Calculated properties

formula; space group; functional; remark; ΔE_mix vs. Ibam BeBr₂ and Ibam BeCl₂ [meV atom⁻¹]
ordered BeBr₁.₅Cl₀.₅; Cm; HSE06; doubtful: it includes the strain energy of another functional's geometry; 0.769